Calculated properties

WSn2 [I4/mcm] by HSE06 -> volume 20.6 Å³ per atom
Sr2LaRuO6 [P-1] by PBEsol (remark: not the ground state) -> volume 14.5 Å³ per atom